Calculated properties

Formula, Symmetry, System, Method, Remark, Formation energy E_f [eV]
As1 Br6 Cd1 Tl1, P312, "O_i[0] center, 27-atom cell, from the pure elements", MS-B86bl, doubtful: it includes the strain energy of another functional's geometry, 0.50